[HSE06 + Boltzmann transport with a constant relaxation time] BaMo3Se3 in No. 176, r2SCAN lattice parameters and atomic positions (remark: the same calculation in r2SCAN missed its lab check on Hall coefficients for a constant mean free path; the mean Hall coefficient's sign depends on the scattering that is assumed; may not be converged; so anisotropic that a polycrystal's value can lie far from the mean; numerically unsure, as it hardly conducts in one direction): initial slope dρ_H/dB of the ordinary Hall resistivity for B ∥ a at 295 K (negative if electron-like) = -3.58 ×10⁻¹⁰ m³/C, initial slope dρ_H/dB of the ordinary Hall resistivity at 295 K for B ∥ c (negative if electron-like) = 50.2 ×10⁻¹⁰ m³/C, ordinary RH at 295 K (low-field limit, directional average, negative if electron-like) = 14.4 ×10⁻¹⁰ m³/C